Computed values

compound; symmetry; method; result; experiment
KOH·3H2O; Cmm2, #35; r2SCAN+rVV10; ΔE_f -1.17 eV/atom; -
cadmium(II) telluride; Pm-3n, #223; PBE; "ρ_calc 4.42 g/cm3; formation energy with respect to competing phases 82 meV/atom; cohesive energy E_c 1.96 eV/atom"; CdTe (F-43m): density 5.86 g/cm³ (300 K), cohesive energy 97 kcal/mol
Be2ZrHfB2; Pmmm, #47; r²SCAN; ΔE_f -0.61 eV/atom; -
TaRuNa2O6; Fm-3m, #225; r²SCAN; ΔE_f -2.12 eV/atom; -
RuTiP; P-62m, #189; PBE; magnetic moment 0.00 μB/atom; -
MoBa3O6; R-3, #148; a learned potential, which relaxed it where DFT didn't; "MLIP equilibrium volume V_0 18.03 Å3/atom; MLIP formation energy of the MLIP-relaxed structure -2.762 eV/atom; energy relative to competing phases after MLIP-only relaxation 78 meV/atom"; -
Sr2Th3Pa2O13; R3m; r²SCAN; atomic volume 14.8 Å3/atom; -
Zr2SnGeTe2; I4/mmm; r²SCAN; "ρ_calc 7.48 g/cm3; formation energy with respect to competing phases 62 meV/atom; cohesive energy E_c 4.62 eV/atom; density of states at the Fermi level 0.25 per eV per atom"; -
Cs3SeO4F; P-43m, #215; r2SCAN+rVV10; ΔE_f -1.87 eV/atom; -
Au4Tm3; R-3, #148; PBE; ΔE_f -0.90 eV/atom; -
KNaAg2C2O6; Cm, #8; an optimally tuned hybrid with spin-orbit coupling; calculated band gap E_g 4.30 eV; -
TeSe2; P-3m1; vdW-DF-cx; "calculated smallest direct bandgap minus fundamental bandgap of an isolated layer 0.53 eV; monolayer ionization potential 5.61 eV; vacuum-level shift from one side of a freestanding layer to the other 0.00 eV; calculated E_g(monolayer) − E_g(bulk) 0.54 eV; net sheet magnetisation of a free-standing layer 0 μB per nm²"; -
K2NaSbS3; Cmc21; HSE06; calculated band gap E_g 3.47 eV; -
BaCu2CdC4N4; P4/mmm, #123; r²SCAN; "ρ_calc 3.34 g/cm3; cohesive energy E_c 5.09 eV/atom; density of states at the Fermi level 0.041 per eV per atom"; -
tantalum monoarsenide; I4_1md, #109; PBE; bulk modulus B 176 GPa; -
Li4VO2F3; P63/mmc; r2SCAN+rVV10; "ρ_calc 3.57 g/cm3; formation energy with respect to competing phases 6 meV/atom; cohesive energy E_c 4.95 eV/atom"; -